Computed values

wurtzite ZnO (space group P63mc), interstitial N, in the lowest form on its migration path by PBEsol (remark: a rival form or path lies close; the supercell may bias an open shell's anisotropy; not checked against measurements) -> lowest principal value of the elastic dipole (positive if it expands the crystal) (charge +1, Fermi level at the valence band top) 11.8 eV, middle principal value of the elastic dipole (positive if it expands the crystal) (charge +1, Fermi level at the valence band top) 12.3 eV, highest principal value of the elastic dipole (positive if it expands the crystal) (charge +1, Fermi level at the valence band top) 15.0 eV
Zr* adlayer on Si-terminated ZrSi₂(021) (cell axes c < a < b), periodic surface cell of 0.92 square nanometres by r2SCAN+rVV10//rev-vdW-DF2 (remark: not checked against measurements; may be too high, as it was run without spin) -> mean formation energy per adsorbate (1.1 per nm², against Zr(s)) -0.54 eV
bare (111) face of copper, reaction Hf(NMe2)4 → Hf(NMe2)3* + NMe2* (Hf(NMe2)4 = tetrakis(dimethylamido)hafnium) at a full inhibitor layer of pyridine (bound by pyridine → C5H4N* + ½ H2; 4.7 per nm²), less one molecule per cell,, 1.48 nm² supercell, gas pressure 10 Pa by transition-state theory on r2SCAN+rVV10 (remark: not checked against measurements; from a constrained structure, not a true saddle; the final products' energy is unknown; the inhibitors move aside, over an unknown barrier; with estimated vibrations) -> log10 of the net rate per site in s⁻¹, ignoring competing reactions (150 °C) -29.2, log10 of the net rate per site in s⁻¹, ignoring competing reactions (250 °C) -24.7, log10 of the net rate per site in s⁻¹, ignoring competing reactions (350 °C) -21.5
gas-phase ion-pair formation e⁻ + InCl(NMe2)2 → In(NMe2)2⁺ + Cl⁻ + e⁻ by r2SCAN-D4//ωB97X-D3(BJ) (remark: not checked against measurements; a ground state's spin is unsure) -> thermochemical threshold energy at 0 K 6.80 eV
second transition state in the aqueous cleavage of the Si-Si bond of Si(SiH3)2(OH)-SiH3 (a cluster model of silicon) by water (helped by F⁻), 3 further explicit waters, etchant at 1 mol/L, direct path with no adduct; at this point: H transfer by B3LYP-D4/C-PCM -> Si-Si distance (bond to the leaving group) 4.065 Å, magnitude of the imaginary frequency 1034 cm-1
gas-phase reaction MoO(OiPr)4 → MoO(OiPr)3 + OiPr by ωB97M(2)//PBE0-D3(BJ) (remark: not checked against measurements) -> bond dissociation enthalpy at 298 K 290.1 kJ/mol
Si nitride Si-N scission by H₃PO₄ (Si(OH)₃-NHSiH₃ cluster, aqueous phase), associative attack at 1 molar etchant, with 3 more water molecules included explicitly by PBE0-D3(BJ)/SMD//B3LYP-D4 (remark: this method missed its lab check; the change with temperature is unreliable; ωB97M-V's Si-N barriers are far below those from measured etch rates) -> log10 of the Eyring rate per bond in s⁻¹ (80 °C, 1 mol/L of etchant) 5.2, log10 of the Eyring rate per bond in s⁻¹ (160 °C, 1 mol/L of etchant) 4.5
an interstitial H2 molecule in amorphous In2O3, mean over sites beside voids by HSE06 (relaxed in HSE06) + transition-state theory with r2SCAN prefactors (remark: a learned potential made the glass; not checked against measurements) -> log10 of the lowest-barrier hop's rate per second (charge 0, H2 moves to another place, at 100 °C) 1.7, log10 of the lowest-barrier hop's rate per second (charge 0, H2 moves to another place, at 250 °C) 4.8, log10 of the lowest-barrier hop's rate per second (charge 0, H2 moves to another place, at 400 °C) 6.5
wurtzite GaN (space group P63mc), interstitial Ti, charge +1, spin 3/2, about C3v symmetry, nucleus: Ti with 6 N at 2.18 to 2.38 Å and 6 Ga at 2.34 to 2.56 Å, part of the defect and with the most spin by HSE06 (remark: transition-metal guests' couplings missed their lab check; the ground state is unsure; the orbital term is left out, and may be large) -> axial ⁴⁷Ti hyperfine coupling b (A∥ = a + 2b) -0.53 MHz
cubic Si (space group Fd-3m), (111) cleavage with N replacing Si atoms at the fracture plane, 1.95 N atoms/nm² (1 per 4 primitive surface cells), charge-neutral supercell, cleaved between atomic layers 2.36 Å apart, N on the relaxed cleavage surface by r2SCAN (remark: may depend on the slab's thickness; may be a surface state) -> depth of the highest filled level below the vacuum level (of the face with N) 4.86 eV
the aqueous cleavage of the W-O bond of WO2(OH)-OWO2OH (a cluster model of WO3) by F⁻, 3 further explicit waters, etchant at 1 mol/L, a path on which the metal first binds the new group by ωB97M-V/SMD//B3LYP-D4 (remark: this method missed its lab check; the metal has fewer neighbors than in many solids, so may react far more easily than its film; the metal may hold too few waters; ωB97M-V's barriers on metals are below measured ones; forms with a further bridge, which can be much lower, were left out) -> Gibbs energy barrier at 25 °C (largest rise from the reactants or any minimum reached first) 38.9 kJ/mol, log10 of the Eyring rate per bond in s⁻¹ (25 °C, 1 mol/L of etchant) 6.0
(C_O + H) near the a-SiO₂/a-InGaZnO₄ interface (model 2), within non-crystalline SiO₂, 1.7 Å from interface no. 1 by HISS (remark: one site in one model; a metastable level in HSE06; the passivant doesn't stay bonded at the defect; includes a wider rearrangement of the stack; its depth differs with its charge; the same calculation in HSE06 missed its lab check) -> transition level above valence band of amorphous InGaZnO4 (+3/+2) 1.86 eV
InGaZnO₄ with an amorphous structure, Zn atom (with a share of the trapped electrons; neighbours O at 1.87 and 2.07 Å; H at 2.20 Å; nearest metal Ga at 2.32 Å; 1.87 Å from the defect) at an O vacancy holding one H (charge -1; as H on metal; the missing O was bonded to 1 Ga and 2 Zn; nearest metals Zn at 1.9 Å, Ga at 2.0 Å, Zn at 2.1 Å, Ga at 2.6 Å and Zn at 2.9 Å) by HSE06 on r2SCAN geometries (remark: such values missed their lab check; a learned potential made the glass; metals trap two of the electrons, and in HSE06 such forms are almost never as stable as charge +1; includes a lasting rearrangement of the glass; the sign means little, as η is near 1) -> quadrupole coupling C_Q of ⁶⁷Zn -45.5 MHz, field-gradient asymmetry η 0.94
TiO₂ (anatase, 8 f.u.) with Ti partially replaced by 1 Er and 1 Ta, energetically preferred among sampled configurations, mechanically free, P1 structure, axes a ≤ b of the anatase parent cell by LDA (remark: the same calculation in r2SCAN+rVV10 missed its lab check; the cell is polar, so this may be a frozen ferroelectric's response) -> soft-mode frequency along a 146 cm-1, soft-mode frequency along b 32 cm-1, soft-mode frequency along c 269 cm-1, soft-mode share of the ionic permittivity along a 0.16, soft-mode share of the ionic permittivity along b 0.40, soft-mode share of the ionic permittivity along c 0.20
gaseous Si(SiH3)⁺, cation of: (silyl)silicon by ωB97M-V//ωB97X-D3(BJ) -> ground-state spin multiplicity 1
a-MoO₃ with 4.1 OH/nm² (Mo native oxide model), reaction O-H* + HfCp2Cl2 → O-Hf(C5H5)Cl2* + CpH (HfCp2Cl2 = dichlorobis(cyclopentadienyl)hafnium), 1.46 nm² supercell, gas pressure 10 Pa by transition-state theory on r2SCAN+rVV10 (remark: this method missed its lab check on sticking probabilities; an upper limit; from a constrained structure, not a true saddle; one patch of a glass that a learned potential made; with estimated vibrations) -> log10 of the prefactor of the reaction from the adsorbed state in s⁻¹ (250 °C) 13.0, log10 of the rate constant of the reaction from the adsorbed state in s⁻¹ (250 °C) 2.2